DFT results

| crystal | space group | case | observed | functional | remark | result |
|---|---|---|---|---|---|---|
| Ba2HfS2Se2 | #139 | aluminum replacing hafnium (AlHf), at the defect's most favorable μ limit | - | r²SCAN+rVV10 with HSE06 band edges | further charges may be stable | formation energy (E_F = E_g/2) 0.85 eV |
| alpha-quartz silicon(IV) oxide | #154 | sulfur-fluorine pair (S(O)–F(i)) | - | PBE0 | S_O–F_i(+3) can rearrange into a lower defect; S_O–F_i(+3) may not be converged; the host may rearrange around S_O–F_i(+3) | (3+/+) thermodynamic transition level above the valence band edge 0.52 eV |
| CaCuF4 | #140 | (100) slab, 2 F termination above CaCu | - | r²SCAN | - | m_loc of the uppermost Cu sites 0.75 μB |
| Hf6N5 | C2/m | (10-1) surface, ending in Hf6N5 over Hf6N5 | - | r²SCAN | - | change in distance of the outermost Hf atoms from the slab midplane on relaxation -0.10 angstrom; change in distance of the outermost N atoms from the slab midplane on relaxation 0.08 angstrom |
| SiC | - | B migration by the vacancy mechanism, 4H, on Si's site, paired with a vacancy of Si, charge -2, unpaired electrons: 3 | - | RPA+ on HSE06's orbitals | The program warned of lost_moment; this method missed its lab check | barrier height for (0 0 1) in-plane migration 3.44 eV |
| C6H8Cl2CuN2 | #12 | (100) slab, H2Cl termination above 2 H, from the bulk band edges | - | r²SCAN+rVV10 | - | valence band maximum below the vacuum level 6.30 eV |
| TbRh2B2C | I4/mmm | - | - | r²SCAN | - | B–C nearest-neighbor distance 1.49 angstrom; Rh–B nearest-neighbor distance 2.18 angstrom; Tb–C nearest-neighbor distance 2.67 angstrom |
| Cu2Ga2Te3S | C2 | interstitial H, in the growth that favours it most | - | r²SCAN+rVV10 with HSE06 band edges | - | formation energy (E_F = E_g/2) 2.00 eV |
| Rh2O3(III)-type diindium trioxide | - | (001) slab, O termination above In and O, from the bulk band edges | In2O3 (Ia-3): electron affinity 4.5 eV | r²SCAN | - | conduction band minimum below the vacuum level 4.70 eV |
| Zr3NbC4 | R-3m | (01-18) surface, ending in Zr3NbC4 over Zr3NbC4 | - | r²SCAN | - | surface energy γ 1.58 J m⁻² |
| ZrAu3 | Pmmn | (010) surface, ending in 2 Au over ZrAu and, on the other side, ending in ZrAu over 2 Au | - | r²SCAN | - | average surface formation energy 1.50 J m⁻²; mean surface stress (f_xx + f_yy)/2 (tension positive) 0.7 N/m |
| ferroelectric LiNbO3 | R3c | Ga on Li's site | - | DD-RSH-CAM | further charges may be stable | (2+/+) thermodynamic transition level above the valence band edge 4.84 eV; (2+/+) thermodynamic transition level below the conduction band edge 1.36 eV |